Formula & Symmetry & System & Theory & Remark & Result \\
\hline
monoclinic Cu$_{2}$CdSnTe$_{3}$S & Cm, monoclinic & - & r2SCAN+rVV10 & - & first-neighbor distance r(Cu–S) 2.28 Å; first-neighbor distance r(Sn–S) 2.49 Å; first-neighbor distance r(Cd–S) 2.57 Å; first-neighbor distance r(Cu–Te) 2.57 Å \\
Tl3TaSe4 & I-43m & - & r2SCAN+rVV10 & - & ΔE$_{hull}$ 0.0 meV per atom; crystal binding energy relative to isolated atoms 3.95 eV/atom; ρ 7.55 g/cc; formation energy per atom including spin-orbit coupling -0.623 eV/atom \\
Cs4CdNi3F12 & R-3m & - & r2SCAN+U & - & ΔE$_{hull}$ 0.0 meV per atom; ρ 5.21 g/cc \\
sinhalite (MgAlBO$_{4}$) & - & electrons & r2SCAN + spin-orbit coupling & - & S (900 K, doping 1e+18 cm⁻³) -540 μV K⁻¹; S (900 K, doping 1e+19 cm⁻³) -343 μV K⁻¹; S (900 K, doping 1e+20 cm⁻³) -161 μV K⁻¹ \\
trigonal SrCaVF$_{6}$ & P-31c, trigonal & at 300 K & r2SCAN+U & - & 100 × F$_{cubic}$/F$_{harmonic}$ at classical thermal displacements 23; percentage contribution of four-phonon processes to the scattering of heat-carrying phonons 11; percentage of lattice thermal conductivity from wave-like tunnelling 16 \\
orthorhombic AgFeF$_{4}$ & Pmna, orthorhombic & - & r2SCAN+U & has imaginary modes; without LO-TO splitting & highest Γ-point phonon frequency 591 1/cm \\
monoclinic C$_{4}$H$_{8}$Cl$_{2}$NpO$_{3}$ & C2/c, monoclinic & - & r2SCAN+rVV10 and HSE06 & - & position of the strongest infrared absorption band 974 1/cm; infrared intensity I$_{IR}$ of the strongest IR-active phonon 656 km/mol; sum of IR intensities 2348 km/mol; largest ω$_{LO}$ among the polar modes 3139 1/cm \\
C7H7CaNO6 & C2/c & electrons & r2SCAN + spin-orbit coupling & The electrons are so heavy that they may hop rather than move in bands, which the calculation assumes & S (900 K, doping 1e+18 cm⁻³) -797 μV K⁻¹; S (900 K, doping 1e+19 cm⁻³) -599 μV K⁻¹; S (900 K, doping 1e+20 cm⁻³) -400 μV K⁻¹; S (900 K, doping 1e+21 cm⁻³) -200 μV K⁻¹ \\
tetragonal LaInOSe$_{2}$ & P4/nmm, tetragonal & electrons & HSE06 + spin-orbit coupling & - & (S²σ/τ)_max at T = 300 K 7.1 ×10¹⁰ W/(m K² s); (S²σ/τ)_max at T = 600 K 23 ×10¹⁰ W/(m K² s); (S²σ/τ)_max at T = 900 K 44 ×10¹⁰ W/(m K² s) \\
YIrGe2 & Immm & - & DFT (r2SCAN) & - & max. phonon frequency 271 1/cm; mean vibrational frequency 155 1/cm; first-moment Debye temperature 298 K; width of the widest forbidden frequency range between phonon bands 6 1/cm; zero-point energy (ZPE) 28.9 meV per atom; specific heat capacity at constant volume c$_{V}$ (T = 298 K) 0.222 J/(g K) \\
cubic Na$_{10}$SrSn$_{12}$ & I-43m, cubic & - & DFT (r2SCAN) & - & ε$_{inf}$ 12.2; ionic dielectric constant 5.24; RI 3.49; birefringence 0.000; sub-bandgap reflectance 0.308; electronic polarizability 134 Å³ per formula unit \\
TiGeSb & P4/nmm & - & DFT (r2SCAN) & - & dimensionless electron–phonon coupling (EPC) strength λ 0.34; percentage of the electron-phonon coupling constant λ from the three lowest branches 24 %; T$_{c}$ 0.00 K; anisotropic superconducting transition temperature 0.00 K; phonon-enhanced Sommerfeld coefficient 3.9 mJ/(K² mol of formula units); electronic density of states N(E$_{F}$) for both spin directions 0.41 per eV per atom \\